rhombohedral BiAlO$_{3}$ (No. 161)
functional: GGA-PBEsol
hole mass (harmonic mean over directions): 1.583 m_e

Mg$_{4}$Zn$_{3}$O$_{7}$ (No. 160)
functional: rigid-ion Morse (force field)
volume: 9.3 Å³ per atom

HfV$_{5}$ (No. 65)
functional: HSE12s
calculated band gap: 0.00 eV

KBrI$_{6}$ (No. 166)
functional: PET-OMat-S (machine-learned potential)
remark: doubtful: it relaxed to a cell whose proportions differ from the given one's by over 8%
formation energy: -0.57 eV per atom

SnTiO$_{3}$ (No. 167)
functional: r²SCAN
volume: 12.0 Å³ per atom

C6H4Br2O2Se (Pc)
functional: r2SCAN+D3(BJ)
remark: doubtful
mean electron effective mass: 1.02 electron masses

Fe$_{2}$Mn$_{2}$Pd$_{3}$ (No. 160)
functional: GGA-PBEsol
remark: not the ground state
density of states within about 0.2 eV of the Fermi level: 0.804 states/eV per atom
spin polarisation near the Fermi level: -3.61 %
largest spin moment on one atom: 3.368 μB

Cd$_{2}$MgWO$_{6}$ (No. 14)
functional: GGA-PBEsol
hole mass (harmonic mean over directions): 3.897 m_e
median energy of the optical transitions: 5.107 eV

TaCoAl (P-62m)
functional: SevenNet-l3i5 (machine-learned potential)
elastic constant C44: 80.92 GPa
Poisson's ratio (Hill average): 0.422
longitudinal speed of sound in a polycrystal: 5.058 km/s
transverse speed of sound in a polycrystal: 1.857 km/s
elastic Debye temperature: 259.1 K

BaSrLa$_{2}$N$_{2}$O$_{2}$ (No. 160), R3m chemical order, 40% hetero-pairs
functional: GGA-PBEsol
volume: 18.5 Å³ per atom

Sr$_{2}$ZrRuO$_{6}$ (No. 87)
functional: r²SCAN
net magnetic moment: 0.20 μB per atom

ScZrNO$_{2}$ (No. 74)
functional: r²SCAN
calculated smallest direct gap: 0.657 eV